LuH₃O₃ [P6₃], under biaxial strain of -3% in the (11-20) plane / PBE / hole mass (harmonic mean over directions): 1.126 m_e
ordered In₀.₅Ga₀.₅S₀.₅Se₀.₅, 2D sheet, uniaxial strain of +2% parallel to the shortest primitive vector, no Poisson relaxation / PBE (remark: doubtful) / hole mass (harmonic mean over directions): 0.315 m_e
Al₆Se₇ [P2₁/m], constrained to the In₆Se₇ lattice / PBEsol / hole mass (harmonic mean over directions): 0.729 m_e
B-Nb2O5 [C2/c], +1% uniaxial strain along [010] / PBE / hole mass (harmonic mean over directions): 2.753 m_e / energy relative to the unstrained cell: 0.481 meV/atom / uniaxial stress, positive in tension: 1.443 GPa
SiO₂ (silicon(IV) oxide) [C2/c] / PBEsol (remark: doubtful) / hole mass (harmonic mean over directions): 2.570 m_e
vacancy-ordered double perovskite cesium hexachlorotellurate(IV), under biaxial strain of +2% in the (001) plane / LDA (remark: doubtful) / hole mass (harmonic mean over directions): 2.416 m_e
ordered K₀.₅Li₀.₅Ta₀.₅Nb₀.₅O₃ [R3] / PBE / hole mass (harmonic mean over directions): 1.597 m_e
ordered Ga₀.₈Al₀.₂P₀.₂As₀.₈ [I-4m2] / r2SCAN+D3(BJ) / hole mass (harmonic mean over directions): 0.178 m_e
WMoTe4 [P-6m2] / rev-vdW-DF2 (remark: doubtful) / hole mass (harmonic mean over directions): 1.431 m_e
CdHgZn2S4 [Cm] / vdW-DF / hole mass (harmonic mean over directions): 0.320 m_e
Al₂B₂N₃As [Pmm2], at 2 GPa / mBJ / hole mass (harmonic mean over directions): 1.543 m_e
GaAlBN3 [P3m1], at 6 GPa / PBE / hole mass (harmonic mean over directions): 0.683 m_e